Simulation summary

gas-phase reaction SnH3Cl → SnH2 + HCl by transition-state theory on CCSD(T)//PBE0-D3(BJ) (remark: not checked against measurements) → lg(k∞/s⁻¹) at T = 200 °C -8.3, lg(k∞/s⁻¹) at T = 300 °C -4.4, lg(k∞/s⁻¹) at T = 400 °C -1.6
gas-phase reaction GeH3(NMe2) → GeH4 + MeN=CH2 by transition-state theory on ωB97M-V//PBE0-D3(BJ) (remark: not checked against measurements) → lg(k∞/s⁻¹) at T = 200 °C -22.8, lg(k∞/s⁻¹) at T = 300 °C -16.5, lg(k∞/s⁻¹) at T = 400 °C -12.1
gas-phase reaction Si(NEt2)4 → Si(NHEt)(NEt2)3 + C2H4 by transition-state theory on r2SCAN-D4//PBE0-D3(BJ) (remark: not checked against measurements) → lg(k∞/s⁻¹) at T = 200 °C -17.4, lg(k∞/s⁻¹) at T = 300 °C -12.0, lg(k∞/s⁻¹) at T = 400 °C -8.1
gas-phase reaction BMe2(StBu) → BMe2(SH) + Me2C=CH2 by transition-state theory on ωB97M-V//PBE0-D3(BJ) (remark: not checked against measurements) → lg(k∞/s⁻¹) at T = 200 °C -13.2, lg(k∞/s⁻¹) at T = 300 °C -8.4, lg(k∞/s⁻¹) at T = 400 °C -5.0
gas-phase reaction La(NHMe)3 → LaH(NHMe)2 + HN=CH2 by transition-state theory on r2SCAN-D4//PBE0-D3(BJ) (remark: not checked against measurements; the saddle lies below the separated products) → lg(k∞/s⁻¹) at T = 200 °C -4.7, lg(k∞/s⁻¹) at T = 300 °C -0.6, lg(k∞/s⁻¹) at T = 400 °C 2.2
gas-phase reaction InCl2(NEtMe) → InHCl2 + MeN=CHMe by transition-state theory on ωB97M(2)//PBE0-D3(BJ) (remark: not checked against measurements) → lg(k∞/s⁻¹) at T = 200 °C -3.7, lg(k∞/s⁻¹) at T = 300 °C -0.7, lg(k∞/s⁻¹) at T = 400 °C 1.4
the gas-phase reaction BiH2(OiPr) → BiH + iPrOH by transition-state theory on ωB97M-V//PBE0-D3(BJ) (remark: not checked against measurements; the products need a change of spin) → lg(k∞/s⁻¹) at T = 200 °C -3.7, lg(k∞/s⁻¹) at T = 300 °C -0.7, lg(k∞/s⁻¹) at T = 400 °C 1.4
gas-phase reaction Hf(NMe2)3(NEt2) → Hf(NHEt)(NMe2)3 + C2H4 by transition-state theory on ωB97M(2)//PBE0-D3(BJ) (remark: not checked against measurements) → lg(k∞/s⁻¹) at T = 200 °C -17.5, lg(k∞/s⁻¹) at T = 300 °C -12.1, lg(k∞/s⁻¹) at T = 400 °C -8.3